## Mg2Pd5PtB (space group I4mm, no. 107)
HSE06 hybrid DFT results
remark: doubtful: it includes the strain energy of another functional's geometry
energy of mixing ΔE_mix (reference states: Mg2Pt6B and Mg2Pd6B, both in space group Fm-3m): -8.914 meV per atom